Computed values

ordered Hf$_{0.5}$Zr$_{0.5}$O$_{2}$ in Pc, titanium incorporated on the hafnium sublattice ($\mathrm{Ti_{Hf}}$), polar orthorhombic phase, Hf and Zr in alternate (001) planes, charge +2, spin 1, about C1 symmetry, nucleus: Zr with 7 O at 2.10 to 2.23 Å, 2.19 Å from the atom with the most spin by PBEsol on HSE06 geometries (remark: hardly checked against measurements for such a metal; a lower, rearranged state exists; the isotropic part is numerically unsure by about 3 MHz; the isotropic part lacks core polarization) -> isotropic hyperfine parameter a for zirconium-91 4.29 MHz
monoclinic ZrO$_{2}$, hydrogen interstitial neighboring the fluorine interstitial ($\mathrm{H_{i}}$–$\mathrm{F_{i}}$), charge +1, spin 1/2, about C1 symmetry, nucleus: Zr with 7 O at 2.07 to 2.24 Å, 2.19 Å from the atom with the most spin by PBEsol on HSE06 geometries (remark: the isotropic part is numerically unsure by about 3 MHz; the isotropic part lacks core polarization) -> isotropic hyperfine parameter a for zirconium-91 9.23 MHz